DFT results

| crystal | case | method | remark | average tail tilt angle from the surface normal [°] |
|---|---|---|---|---|
| bare wurtzite ZnO(10-10) | ordered monolayer of the alcohol C18H38O (R-OH → RO* + H*, R = octadecyl, H* on a surface anion), 3.98 molecules per nm², 2 per cell | rev-vdW-DF2 | this kind of calculation missed its lab check; such tilts were far too large; protons moved, so the layer isn't quite the equation's product | 47 |